Computed values

FeSi-type PdAl, r2SCAN structure; r2SCAN + spin-orbit coupling + Boltzmann transport with a constant mean free path (remark: the same calculation in r2SCAN missed its lab check); ordinary RH at 295 K (low-field limit, negative if electron-like): 7.18 ×10⁻¹⁰ m³/C
Zr5Sn3C in P63/mcm, r2SCAN structure; LAK + Boltzmann transport with a constant mean free path (remark: the same calculation in r2SCAN missed its lab check; so anisotropic that a polycrystal's value can lie far from the mean); weak-field ordinary Hall coefficient at 295 K with the magnetic field along the a axis: -1.81 ×10⁻¹⁰ m³/C; RH (ordinary, B → 0, B ∥ c, T = 295 K, negative if electron-like): -8.33 ×10⁻¹⁰ m³/C; ordinary ⟨RH⟩ (295 K, B → 0, orientation average): -3.99 ×10⁻¹⁰ m³/C
CrB-type YSi, r2SCAN structure, axes c < a < b; r2SCAN + spin-orbit coupling + Boltzmann transport with a constant mean free path (remark: the same calculation in r2SCAN missed its lab check; so anisotropic that a polycrystal's value can lie far from the mean); weak-field ordinary Hall coefficient at 295 K with the magnetic field along the a axis: 0.278 ×10⁻¹⁰ m³/C; ordinary low-field Hall coefficient RH for B ∥ b at 295 K (negative for electrons): 2.44 ×10⁻¹⁰ m³/C; RH (ordinary, B → 0, B ∥ c, T = 295 K, negative if electron-like): 1.01 ×10⁻¹⁰ m³/C; ordinary ⟨RH⟩ (295 K, B → 0, orientation average): 1.25 ×10⁻¹⁰ m³/C
ScNi4Sn in F-43m, r2SCAN structure; r2SCAN + Boltzmann transport with a constant relaxation time (remark: this method missed its lab check on Hall coefficients for a constant mean free path); ordinary RH at 295 K (low-field limit, negative if electron-like): 2.33 ×10⁻¹⁰ m³/C
La3Pd4Zn4 in Immm, r2SCAN structure, axes a < b < c; PBEsol + Boltzmann transport with a constant relaxation time (remark: the same calculation in r2SCAN missed its lab check on Hall coefficients for a constant mean free path); weak-field ordinary Hall coefficient at 295 K with the magnetic field along the a axis: -2.12 ×10⁻¹⁰ m³/C; ordinary low-field Hall coefficient RH for B ∥ b at 295 K (negative for electrons): -0.106 ×10⁻¹⁰ m³/C; RH (ordinary, B → 0, B ∥ c, T = 295 K, negative if electron-like): -0.899 ×10⁻¹⁰ m³/C; ordinary ⟨RH⟩ (295 K, B → 0, orientation average): -1.04 ×10⁻¹⁰ m³/C
Pd2Be in I4/mmm; PBEsol + Boltzmann transport with electron-phonon scattering (remark: the same calculation in r2SCAN missed its lab check on Hall coefficients for a constant mean free path); weak-field ordinary Hall coefficient at 295 K with the magnetic field along the a axis: -0.809 ×10⁻¹⁰ m³/C; RH (ordinary, B → 0, B ∥ c, T = 295 K, negative if electron-like): 0.233 ×10⁻¹⁰ m³/C; ordinary ⟨RH⟩ (295 K, B → 0, orientation average): -0.462 ×10⁻¹⁰ m³/C; phonon-limited μH at 295 K (from directional averages): 13 cm²/(V s)
LuRu2Si2 in I4/mmm, r2SCAN structure; PBEsol + Boltzmann transport with a constant mean free path (remark: the same calculation in r2SCAN missed its lab check); weak-field ordinary Hall coefficient at 295 K with the magnetic field along the a axis: 1.53 ×10⁻¹⁰ m³/C; RH (ordinary, B → 0, B ∥ c, T = 295 K, negative if electron-like): 1.26 ×10⁻¹⁰ m³/C; ordinary ⟨RH⟩ (295 K, B → 0, orientation average): 1.44 ×10⁻¹⁰ m³/C
Ni3Sn4 in C2/m, r2SCAN structure, axes b < c < a; LAK + Boltzmann transport with a constant mean free path (remark: the same calculation in r2SCAN missed its lab check; so anisotropic that a polycrystal's value can lie far from the mean); ordinary ⟨RH⟩ (295 K, B → 0, orientation average): 3.55 ×10⁻¹⁰ m³/C
Ca2Pd3Sb4 in I4/mmm, r2SCAN structure; PBEsol + Boltzmann transport with a constant relaxation time (remark: the same calculation in r2SCAN missed its lab check on Hall coefficients for a constant mean free path; a component's sign depends on the scattering that is assumed; may not be converged; so anisotropic that a polycrystal's value can lie far from the mean); weak-field ordinary Hall coefficient at 295 K with the magnetic field along the a axis: 2.55 ×10⁻¹⁰ m³/C; RH (ordinary, B → 0, B ∥ c, T = 295 K, negative if electron-like): -2.54 ×10⁻¹⁰ m³/C; ordinary ⟨RH⟩ (295 K, B → 0, orientation average): 0.852 ×10⁻¹⁰ m³/C
Au2InGa2 in P63/mmc, r2SCAN structure; r2SCAN + Boltzmann transport with a constant mean free path (remark: this method missed its lab check; the bands' parts of the mean Hall coefficient nearly cancel, so unequal scattering could change even its sign); weak-field ordinary Hall coefficient at 295 K with the magnetic field along the a axis: 0.549 ×10⁻¹⁰ m³/C; RH (ordinary, B → 0, B ∥ c, T = 295 K, negative if electron-like): 0.526 ×10⁻¹⁰ m³/C; ordinary ⟨RH⟩ (295 K, B → 0, orientation average): 0.541 ×10⁻¹⁰ m³/C
MnP-type PtGe, r2SCAN structure, axes b < a < c; PBEsol + Boltzmann transport with a constant mean free path (remark: the same calculation in r2SCAN missed its lab check; the mean Hall coefficient's sign depends on the scattering that is assumed); weak-field ordinary Hall coefficient at 295 K with the magnetic field along the a axis: -0.254 ×10⁻¹⁰ m³/C; ordinary low-field Hall coefficient RH for B ∥ b at 295 K (negative for electrons): -2.84 ×10⁻¹⁰ m³/C; RH (ordinary, B → 0, B ∥ c, T = 295 K, negative if electron-like): -0.047 ×10⁻¹⁰ m³/C; ordinary ⟨RH⟩ (295 K, B → 0, orientation average): -1.05 ×10⁻¹⁰ m³/C
LuAu4 in I4/m, r2SCAN structure; HSE06 + Boltzmann transport with a constant relaxation time (remark: the same calculation in r2SCAN missed its lab check on Hall coefficients for a constant mean free path); weak-field ordinary Hall coefficient at 295 K with the magnetic field along the a axis: 1.98 ×10⁻¹⁰ m³/C; RH (ordinary, B → 0, B ∥ c, T = 295 K, negative if electron-like): -1.18 ×10⁻¹⁰ m³/C; ordinary ⟨RH⟩ (295 K, B → 0, orientation average): 0.925 ×10⁻¹⁰ m³/C
LiMg2Tl in Fm-3m, r2SCAN structure; HSE06 + Boltzmann transport with a constant mean free path (remark: the same calculation in r2SCAN missed its lab check; the lattice has imaginary phonons at 295 K in one or more functionals); ordinary RH at 295 K (low-field limit, negative if electron-like): -0.352 ×10⁻¹⁰ m³/C
Hf3Cu4Ge2 in P-62m, r2SCAN structure; LAK + Boltzmann transport with a constant mean free path (remark: the same calculation in r2SCAN missed its lab check); weak-field ordinary Hall coefficient at 295 K with the magnetic field along the a axis: -5.72 ×10⁻¹⁰ m³/C; RH (ordinary, B → 0, B ∥ c, T = 295 K, negative if electron-like): 5.53 ×10⁻¹⁰ m³/C; ordinary ⟨RH⟩ (295 K, B → 0, orientation average): -1.97 ×10⁻¹⁰ m³/C
LiZnGe in P-6m2, r2SCAN structure; r2SCAN + Boltzmann transport with a constant mean free path (remark: this method missed its lab check; so anisotropic that a polycrystal's value can lie far from the mean); weak-field ordinary Hall coefficient at 295 K with the magnetic field along the a axis: 10.6 ×10⁻¹⁰ m³/C; RH (ordinary, B → 0, B ∥ c, T = 295 K, negative if electron-like): 4.95 ×10⁻¹⁰ m³/C; ordinary ⟨RH⟩ (295 K, B → 0, orientation average): 8.70 ×10⁻¹⁰ m³/C
YPtIn in P-62m, r2SCAN structure; PBEsol + Boltzmann transport with a constant relaxation time (remark: the same calculation in r2SCAN missed its lab check on Hall coefficients for a constant mean free path; so anisotropic that a polycrystal's value can lie far from the mean); weak-field ordinary Hall coefficient at 295 K with the magnetic field along the a axis: 2.61 ×10⁻¹⁰ m³/C; RH (ordinary, B → 0, B ∥ c, T = 295 K, negative if electron-like): 16.8 ×10⁻¹⁰ m³/C; ordinary ⟨RH⟩ (295 K, B → 0, orientation average): 7.34 ×10⁻¹⁰ m³/C